DFT results

When hexagonal Lu2O2Se (P63/mmc, hexagonal) is calculated with r²SCAN, the volume is 16 Å³ per atom.
We ran r2SCAN+rVV10 on hexagonal ordered Cs0.5Rb0.5Se (P-62m, hexagonal) and found that its electron density of states mass is 0.83 m_e, its effective density of conduction states at 300 K is 1.9e+19 per cm³, its distance to the next conduction band is 0.02 eV, its hole mass is 3.3 m_e, its hole density of states mass is 11 m_e and its effective density of valence states at 300 K is 9.2e+20 per cm³.
We ran r²SCAN on BiPdSe (F-43m) and found that its states at Fermi level with spin-orbit coupling is 0.34 per eV per atom.
We ran r²SCAN on orthorhombic SrAg2F6 (Cmcm, orthorhombic) and found that its electrons per atom (filled shells, Ag 4d) is 9.3, its band centre from the valence band top (filled shells, Ag 4d) is -2.30 eV, its electrons per atom (filled shells, F 2p) is 5.7 and its band centre from the valence band top (filled shells, F 2p) is -2.86 eV.
We ran r²SCAN on orthorhombic MnPt2Zn2 (Cmmm, orthorhombic) and found that its volume is 14 Å³ per atom.
We ran r2SCAN+U on trigonal GdCrTeO6 (P-31c, trigonal) and found that its shear modulus is 74.6 GPa, its Young's modulus is 193 GPa, its Poisson ratio is 0.30, its density is 6.35 g/cm³, its hydrostatic bulk modulus is 154 GPa and its universal anisotropy index is 0.52.
When orthorhombic PdPt5Zn2 (Pbam, orthorhombic) is calculated with r²SCAN, the reflectance (450 nm) is 60 %, the reflectance (550 nm) is 68 %, the reflectance (633 nm) is 64 % and the reflectance (650 nm) is 64 %.
We ran r2SCAN + spin-orbit coupling on tetragonal MnNi2InN (P4/mmm, tetragonal) and found that its magnetic anisotropy constant is -0.92 MJ/m³ and its magnetic anisotropy energy is -0.34 meV per magnetic atom.